Formula  System  Functional  Remark  Total electron-impact ionization cross section at 50 eV [Å²]  Total electron-impact ionization cross section at 70 eV [Å²]  Total electron-impact ionization cross section at 100 eV [Å²]  Total electron-impact ionization cross section at 200 eV [Å²]  Total electron-impact ionization cross section at 500 eV [Å²]  Total electron-impact ionization cross section at 1000 eV [Å²]
gaseous Zn(EtCp)2  name: bis(ethylcyclopentadienyl)zinc  binary-encounter-Bethe (BEB) theory on G0W0 levels//ωB97X-D3(BJ)  not checked against measurements  36.4  38.4  37.5  30.1  18.1  11.1
gaseous Ni(CO)3(NCMe)  name: (acetonitrile)tricarbonylnickel  binary-encounter-Bethe (BEB) theory on G0W0 levels//ωB97X-D3(BJ)  not checked against measurements  17.7  19.7  20.3  17.7  11.5  7.26
gaseous ScCp2(SiH3)  name: bis(cyclopentadienyl)(silyl)scandium  binary-encounter-Bethe (BEB) theory on G0W0 levels//ωB97X-D3(BJ)  not checked against measurements  32.0  33.0  31.5  24.4  14.1  8.48
gaseous MgCl(NEtMe)  name: chloro(ethylmethylamido)magnesium  binary-encounter-Bethe (BEB) theory on G0W0 levels//ωB97X-D3(BJ)  not checked against measurements  17.1  17.7  17.0  13.1  7.53  4.52
gaseous Ge(hmds)  name: (bis(trimethylsilyl)amido)germanium  binary-encounter-Bethe (BEB) theory on G0W0 levels//ωB97X-D3(BJ)  not checked against measurements  31.9  32.8  31.1  23.7  13.5  8.07
gaseous InH2(OH2)  name: aquadihydridoindium  binary-encounter-Bethe (BEB) theory on G0W0 levels//ωB97X-D3(BJ)  not checked against measurements  7.96  8.31  8.08  6.60  4.06  2.52
gaseous Y(allyl)3  name: tris(allyl)yttrium  binary-encounter-Bethe (BEB) theory on G0W0 levels//ωB97X-D3(BJ)  not checked against measurements  29.3  30.4  29.1  22.6  13.0  7.83
gaseous IrCp(NCMe)  name: (acetonitrile)(cyclopentadienyl)iridium  binary-encounter-Bethe (BEB) theory on Hartree-Fock orbitals with an ωB97M-V threshold  not checked against measurements  21.1  22.4  21.9  17.6  10.4  6.36
gaseous AlH(NHtBu)  name: (tert-butylamido)hydridoaluminium  binary-encounter-Bethe (BEB) theory on G0W0 levels//ωB97X-D3(BJ)  not checked against measurements  17.5  18.2  17.3  13.4  7.70  4.63
gaseous Y(iPr-fmd)  name: (N,N'-diisopropylformamidinato)yttrium  binary-encounter-Bethe (BEB) theory on G0W0 levels//ωB97X-D3(BJ)  not checked against measurements  30.2  31.0  29.5  22.8  13.2  7.94
gaseous La(NH2)(NMe2)2  name: amidobis(dimethylamido)lanthanum  binary-encounter-Bethe (BEB) theory on Hartree-Fock orbitals with an ωB97M-V threshold  not checked against measurements  22.9  24.2  23.6  18.7  10.9  6.61
gaseous Cu(CO)3  name: tricarbonylcopper  binary-encounter-Bethe (BEB) theory on G0W0 levels//ωB97X-D3(BJ)  not checked against measurements  11.1  12.4  12.8  11.4  7.53  4.84
gaseous ScI2  name: scandium diiodide  binary-encounter-Bethe (BEB) theory on G0W0 levels//ωB97X-D3(BJ)  not checked against measurements  15.8  15.4  14.0  10.2  5.64  3.34